At the PBEsol level, Ta3V3Rh2 (R32) shows an average volume per atom of 15.0 Å^3/atom.
According to r²SCAN, a Zn-on-In substitution (next to 3 P and 1 Sb) in trigonal Al$_4$In$_2$P$_3$Sb$_3$ (P3m1) (1 in 8) (remark: doubtful: the moment doesn't fit the electron count, so bands are partly filled on this k-mesh) has a calculated widest band gap in the vicinity of the Fermi level of 0.214 eV and a calculated HOMO-LUMO gap of 0.000 eV.